ordered Mg$_3$In$_{0.5}$Al$_{0.5}$ [P4/mmm], manganese atom occupying a magnesium lattice site (next to 4 In and 8 Mg), 1 in 24 / r2SCAN / lattice parameter a 4.391 Å / c-axis length 8.785 Å / mean distance between the dopant and its 12 nearest neighbours 3.084 Å / volume change per atom -1.361 %
Sc$_5$ZrN$_6$ [C2/m] / r2SCAN / lattice parameter a 5.523 Å / unit-cell parameter b 9.569 Å / c-axis length 5.523 Å
Sr2InTaO6 [C2/m] / r2SCAN / lattice parameter a 9.940 Å / unit-cell parameter b 5.755 Å / c-axis length 5.795 Å
FeGa [R-3m], Zn substituting for Ga (site 3 of 3), 1 in 13 / PBEsol / lattice parameter a 12.23 Å / c-axis length 7.580 Å / mean distance between the dopant and its 13 nearest neighbours 2.714 Å / volume change per atom -0.178 %